{"compound": "TiCr₂ZnO₆", "space_group": "R3, No. 146", "method": "r2SCAN+U", "density ρ [g/cm³]": 5.19, "energy above the convex hull of competing phases [meV atom⁻¹]": 69}
{"compound": "Mn₂GeO₆", "space_group": "P2₁, No. 4", "method": "r2SCAN", "formation enthalpy [eV per atom]": -1.94}
{"compound": "PbO₃H₃", "space_group": "P3, No. 143", "method": "r2SCAN+rVV10", "magnetization M [μB per atom]": 0.00}
{"compound": "Cr2O3F3", "space_group": "R3", "method": "r2SCAN+U", "density ρ [g/cm³]": 3.91, "energy above the convex hull of competing phases [meV atom⁻¹]": 103}